Calculated properties

We ran r²SCAN on LuRhGe (space group No. 62) and found that its EFG tensor eigenvalue Vzz for Lu is -8.10 ×10²¹ V/m², its Lu quadrupolar asymmetry parameter ηQ is 0.79, its abs(CQ) for Lu is 684 MHz, its frequency of the uppermost Lu NQR line is 137 MHz, its EFG tensor eigenvalue Vzz for Rh is 5.26 ×10²¹ V/m² and its Rh quadrupolar asymmetry parameter ηQ is 0.56.

When HgIn (space group No. 166) is calculated with r²SCAN (remark: metallic, and in good metals electrons carry most of the heat), the K/μ is 4.99, the speed of sound (longitudinal) is 2.08 km/s, the shear wave velocity is 0.83 km/s, the average speed of sound is 0.94 km/s, the T_Debye is 94 K and the minimum lattice contribution to the thermal conductivity is 0.24 W m⁻¹ K⁻¹.

We ran HSE on Na2MgB4N4H20 (space group No. 88) and found that its calculated direct gap Eg^dir is 6.58 eV and its calculated E_gap with SO coupling is 6.52 eV.

We ran r²SCAN on NaTm(CO3)2 (space group No. 15) and found that its E_f is -2.30 eV per atom.

We ran r²SCAN on Sr2Au4InGa3 (space group No. 115) and found that its Sr 4d projected DOS at the Fermi level (states/eV per Sr atom) is 0.48, its Au 5d projected DOS at the Fermi level (states/eV per Au atom) is 0.097, its In 5s projected DOS at the Fermi level (states/eV per In atom) is 0.049, its In 5p projected DOS at the Fermi level (states/eV per In atom) is 0.46, its Ga 4s projected DOS at the Fermi level (states/eV per Ga atom) is 0.054 and its Ga 4p projected DOS at the Fermi level (states/eV per Ga atom) is 0.55.

We ran r²SCAN on Sr8IrIn2 (space group No. 12) and found that its elastic constant C46 is 4.4 GPa.

When Ag5Zn4Al (space group No. 123) is calculated with r²SCAN, the ε″ (interband, 3 eV) is 12 and the ε″ (interband, 5 eV) is 2.7.

We ran r2SCAN+rVV10 shifted to the HSE06 gap on Sb4S5Cl2 (space group Pnma) and found that its calculated blueshift of the absorption onset from the bandgap is 0.41 eV, its photon energy hν at the 10 per micron onset of direct absorption is 3.23 eV, its coefficient of direct absorption for 589 nm light is 0.00 per μm and its η_max of an ideal 0.5 μm thick solar cell (direct transitions only) is 7.3 %.